Simulation summary

At the B3LYP level, monoclinic WO3 [P21/c] (-3% uniaxial strain along [100]) (remark: doubtful) shows a calculated minimum direct band gap of 3.365 eV, an elastic strain energy of 3.044 meV atom⁻¹ and a σ (uniaxial, tension positive) of -0.666 GPa. As measured, unstrained WO3 (P21/c) has a smallest direct gap of 3.5 eV (direct optical gap, photoelectrochemical).
At the DD-r2SCANH level, monoclinic Bi2OSe2 [C2/m] shows a calculated minimum direct band gap of 1.617 eV.
According to DFT (LDA), Rb2NaRhI6 [P-3m1] has an E_form of -1.25 eV atom⁻¹.
According to MN15-L, 1T-VSe2 ((0001) biaxial strain, ε = -0.8%) has a N(E) within ~0.2 eV of EF of 0.441 states/eV per atom, an average band velocity magnitude at EF of 1.833 10⁵ m/s, a DOS spin polarization near EF of 80.94 % and a largest local spin magnetic moment μ_spin of 1.583 μ_B.
At the PET-OMat-S (machine-learned potential) level, tetragonal scandium gallium aluminum nitride (ScGaAlN3) [I4mm] shows a minimum optical phonon frequency ω_min at the Γ point (imaginary modes negative) of 101.7 cm-1.
At the r2SCAN+rVV10 level, LaCoBN [P4/nmm] shows an E_form of -1.02 eV atom⁻¹.
According to DFT-r2SCAN, In5As4Sb [R3m] (+1.5% uniaxial strain along [11-20]) has an elastic strain energy of 1.293 meV atom⁻¹ and a σ (uniaxial, tension positive) of 0.994 GPa.
At the DFT (LDA) level, RuPdAs [P4/nmm] shows an E_form of -0.17 eV atom⁻¹.